Computed values

SevenNet-l3i5 (machine-learned potential) gives a neutral Pt vacancy (site 3 of 4) in Pt9Pd2Zn (P4/mmm) (48-atom cell, from the pure elements) a formation enthalpy of 0.91 eV.